amorphous SiO2 with a methylated surface, used as a model of SiOCH, having 2.8 Si-CH3 and 1.4 OH per square nanometer, (tert-butyl)(dimethylamino)dimethylsilane adsorbed, cell footprint 1.45 nm², gas pressure set to 10 Pa by transition-state theory on r²SCAN+rVV10 (remark: not checked against measurements; one patch of a glass that a learned potential made; the slab may have a lower form) -> common logarithm of the fraction of sites occupied by the intact molecule at equilibrium at 250 °C, disregarding reactions -7.6
O-deficient, Gd-doped monoclinic ZrO2 (P21/c), 6.25% of cation sites holding Gd and 1.56% of O sites empty for charge neutrality, epitaxially strained to the (001) plane of the polar phase at +3% biaxial strain, in its own lowest-energy orientation, single Zr30Gd2O63 SQS by r²SCAN+rVV10 (remark: not checked against measurements) -> ΔE relative to the polar Pca2_1 film -86.2 meV per formula unit
reaction Ir(MeCp)(chd)* → Ir(cyclo[CH2CHCHCHCHCH])(MeCp)* + H* on Ir(211), chd: 1,3-cyclohexadiene by harmonic transition-state theory on rev-vdW-DF2 (remark: this method missed its lab check on barriers; a pose with a barely broken bond is lower; DFT didn't follow the whole path) -> log10 kb (s⁻¹ per site, unit coverages) at 300 °C -7.5
gas-phase reaction SbCl2(NHMe) → SbCl2 + NHMe by a collision-limit estimate on ωB97M(2)//PBE0-D3(BJ) (remark: not checked against measurements) -> log10 of an upper bound on the high-pressure rate constant in s⁻¹ at 200 °C -10.6, log10 of an upper bound on the high-pressure rate constant in s⁻¹ at 300 °C -5.5, log10 of an upper bound on the high-pressure rate constant in s⁻¹ at 400 °C -1.9
reaction MoO(OH)* → MoO* + OH* on Mo/Si-terminated tetragonal MoSi2(110) by rev-vdW-DF2 (remark: this method missed its lab check) -> activation energy (Ea) relative to the adsorbed reactant state 1.74 eV
SiF2 on the bare p(2×2)-reconstructed Ge(100) surface with buckled dimers, molecular adsorbate, areal density 0.78 nm⁻² by r²SCAN+rVV10 -> closest bonding distance of adsorbate Si to surface Ge 2.44 Å, largest Si-F bond length change, adsorbed minus free molecule -0.009 Å
Ga-doped antipolar orthorhombic Pbca Hf0.5Zr0.5O2 with 6.25% Ga on the cation sites and 1.56% charge-compensating O vacancies on the O sites, epitaxially strained to the (001) plane of the polar phase at -2% biaxial strain, in its own lowest-energy orientation, single Hf15Zr15Ga2O63 SQS by r²SCAN+rVV10 (remark: not checked against measurements) -> pseudocubic short-axis length 4.926 Å, intermediate-length cell edge in the pseudocubic setting 5.139 Å, maximum pseudocubic lattice parameter 5.228 Å
Zr5Ge3 (#193), DFT-r2SCAN optimised crystal structure by r²SCAN + Boltzmann transport with a constant relaxation time (remark: this method missed its lab check on Hall coefficients for a constant mean free path) -> low-field Hall coefficient R0 for H ∥ a at T = 295 K -0.152 ×10⁻¹⁰ m³/C, ordinary weak-field Hall coefficient at 295 K with the field along the c axis (negative for electron-like carriers) 13.2 ×10⁻¹⁰ m³/C, directional mean of the ordinary Hall coefficient for ωcτ ≪ 1 at 295 K (RH < 0 for electrons) 4.30 ×10⁻¹⁰ m³/C